Computed values

When ZrHf3O8 in P2/m is calculated with DFT (LDA) (remark: without LO-TO splitting), the highest phonon wavenumber at q = 0 (without LO–TO splitting) is 811 cm-1.

We ran DFT (LDA) on tin(II) oxide (SnO) in Pmn2₁, no. 31 (-3% biaxial strain in the (010) plane) (remark: without LO-TO splitting) and found that its highest phonon wavenumber at q = 0 (without LO–TO splitting) is 479 cm-1.